First-principles data

Li$_3$H$_2$F [Immm, No. 71] / PBEsol / static relative permittivity: 11
RbTaF6 [Fm-3m] / r²SCAN / static relative permittivity: 3